Simulation summary

compound & space group & theory & volume per atom [Å³/atom] \\
\hline
Ti-Rh-Ir-In compound TiRhIrIn & No. 216 & PET-OMAD-S (machine-learned potential) & 15 \\